{"formula": "O at the asymmetric 70° grain boundary (10 -6 -4 1)/(8 -6 -2 -9) in hcp Ru", "case": "lowest arrangement found, 3.97 solute atoms per nm²", "xc": "r2SCAN", "remark": "not checked against measurements; the solute changed the boundary's structure; a lower structure may exist", "segregation energy from its most stable site in bulk Ru (negative if bound) (mean per solute atom) [eV]": -2.78}